Simulation summary

ωB97M-V/SMD//B3LYP-D4 run on fifth transition state in the aqueous cleavage of the Hf-O bond of Hf(OH)3-OHf(OH)3 (a cluster model of HfO2) by H3PO4, no further explicit waters, etchant at 1 mol/L, a path on which the metal first binds the new group; at this point: Hf-O breaks finished: Wiberg index of the scissile Hf–O bond to the leaving group = 0.07, net atomic charge of the hafnium centre from intrinsic atomic orbitals = 1.79 e, net atomic charge of the leaving O from IAO population analysis = -0.81 e
r2SCAN+rVV10 run on ZrN(100) surface carrying 1.2 adsorbed bromine atoms per nm², with no adsorbates beforehand, 0.84 nm² surface cell (remark: from a provisional projection) finished: bond-averaged Br-Zr ICOHP for added Br atoms with Zr coordination number 1 = -3.77 eV, average Br–Zr ICOBI of added Br atoms coordinated to 1 Zr = 0.66
binary-encounter-Bethe (BEB) theory on G0W0 levels//ωB97X-D3(BJ) run on gaseous BCl2(dmp), name: dichloro(3-dimethylaminopropyl)borane (remark: not checked against measurements) finished: electron-impact ionisation rate coefficient for Maxwellian electrons at kT = 2 eV = 5.6e-16 m³/s, electron-impact ionisation rate coefficient for Maxwellian electrons at kT = 3 eV = 4.9e-15 m³/s, electron-impact ionisation rate coefficient for Maxwellian electrons at kT = 5 eV = 3.3e-14 m³/s, electron-impact ionisation rate coefficient for Maxwellian electrons at kT = 10 eV = 1.8e-13 m³/s
PBEsol with spin–orbit coupling + Landauer transport run on (31-44) twin interface of WC (WC structure) (remark: the same calculation in r2SCAN missed its lab check on pure metals' clean boundaries) finished: RA = 5.84 fΩ m², mean probability of electron backscattering at the interface = 61.6 %, Landauer conductance per unit cross-sectional area = 0.1055 ×10¹⁵ S/m²
LAK on r2SCAN geometries run on MgZnO2 (Pmc21) with Mo on 3.12% of the Zn sites (6.6×10²⁰ cm⁻³), ordered alloy, periodic array of neutral dopants, at the undoped r2SCAN lattice, site symmetry 1, no spin-orbit coupling (remark: not checked against measurements; another form is close in energy, and other methods may prefer it) finished: calculated mean energy of the lowest majority-spin Mo d level in the gap above the valence band edge = 1.53 eV, calculated bottom of the lowest majority-spin Mo d level in the gap (above the valence band edge) = 1.43 eV, calculated upper edge of the lowest majority-spin Mo d gap state, relative to the VBM = 1.63 eV, fractional occupation of the lowest majority-channel Mo d level in the gap = 100 %, share on Mo of the lowest majority-spin Mo d level in the gap = 77 %
HSE06//r2SCAN+rVV10 run on initially bare InP(110), after adsorbing 10.9 H per nm², 1.47 nm² cell (remark: a rebuilt layer, which a real surface needn't reach; r2SCAN+rVV10 missed its lab check on level shifts) finished: shift of the vacuum level from the unmodified surface, relative to the potential deep in the slab = -0.67 eV
r2SCAN meta-GGA run on wurtzite gallium nitride, (F_{i} + In_{Ga}) complex, charge -1, Cs symmetry, local vibrational mode: the highest of 7 found about its light atoms, mostly of atoms other than the defect's F (remark: further local modes may be missing) finished: mode kinetic energy fraction on N at 2.32 Å from the defect F atom (higher value of 2 such neighbors) = 0.57, mode kinetic energy fraction on N at 2.33 Å from the defect's F = 0.25, proportion of the vibrational mode's kinetic energy carried by an N neighbour 2.32 Å away from the F of the defect (lesser share of 2 such neighbours) = 0.06, fractional contribution of the defect's fluorine atom to the kinetic energy of the mode = 0.03
ωB97M-V//ωB97X-D3(BJ) run on addition channel of the gas-phase OsO4 + HI reaction leading to OsO3(OH)I (remark: not checked against measurements) finished: enthalpy barrier at 298 K with respect to the free reactants on the singlet potential energy surface = 91.8 kJ/mol
HSE06 hybrid DFT run on α-quartz silica (P3_221), Tc_{Si} center, net charge +1, spin quantum number 1, approx. C2 local symmetry finished: total net spin on oxygen atoms = 0.59 electrons, total net spin on silicon atoms = 0.03 electrons, total net spin on technetium atoms = 1.38 electrons
rev-vdW-DF2 run on a 3-layer stack of WS2 in AbA CaC AbA stacking, sites lettered from the bottom, anions in capitals (remark: not checked against measurements; this method probably binds layers somewhat too strongly) finished: interlayer binding energy per unit area per interface = 22.43 meV/Å^2
rev-vdW-DF2 run on otherwise H-covered Si(001)-2×1, band of the bend of CH bonded to C and Si (the higher in wavenumber of 2 such; one mode per cell) at the reacting site after the step C2H2(g) → C2H2* (at the two atoms of one dimer (bare Si and bare Si)), 2.4 nm² cell (remark: the product may have lower forms) finished: harmonic wavenumber = 1210 cm⁻¹
TASK run on aluminum vacancy with 2 incorporated hydrogen atoms near the interface of amorphous Al2O3 on amorphous InGaZnO4, 1.8 Å from interface 1 on the amorphous Al2O3 side (remark: one site in one model; one charge is only metastable; the glass itself may hold the carrier; the same calculation in HSE06 missed its lab check) finished: ε(+1/0) − E_VBM, a-InGaZnO4 = -0.55 eV, ε(0/-1) − E_VBM, a-InGaZnO4 = -0.09 eV
r2SCAN+rVV10 run on 2.9 HF/nm² adsorbed on fluorinated α-Al2O3(0001) with an initial bridging-F coverage of 15.3 nm⁻², 1.37 nm² surface cell (remark: a rebuilt layer, which a real surface needn't reach) finished: shift of the vacuum level from the unmodified surface, relative to the potential deep in the slab = -0.09 eV
binary-encounter-Bethe (BEB) theory on G0W0 levels//ωB97X-D3(BJ) run on gaseous GeMe3(OiPr), name: isopropoxytrimethylgermane (remark: not checked against measurements) finished: electron energy at which the ionization cross section peaks = 72 eV
r2SCAN meta-GGA run on Bi-for-Ti substitution in amorphous Ti42Si8N50, averaged over sites (remark: not checked against measurements; a learned potential made the glass; some hops differ from the host atom's; some hops don't start from their lowest state; only 2 sites gave a value; sites were chosen for an easy hop of the host's atom) finished: binding energy to a neighboring Ti vacancy (positive = attractive) = 0.54 eV, vacancy-assisted diffusion activation energy measured from the Ti self-diffusion value (difference of migration barriers, less the binding to the vacancy) = -1.18 eV
HSE06 on r2SCAN geometries run on amorphous In-Ga-Zn-O (In:Ga:Zn = 3:1:1), O atom (bonded to 3 In; 3.17 Å from the defect) at an O vacancy (charge 0; the missing O was bonded to 2 In and 2 Zn; nearest metals Zn at 1.4 Å, Zn at 1.5 Å, In at 2.4 Å, In at 2.6 Å and Zn at 3.6 Å) (remark: such values missed their lab check; a learned potential made the glass) finished: C_Q (e²qQ/h) of ¹⁷O = 5.40 MHz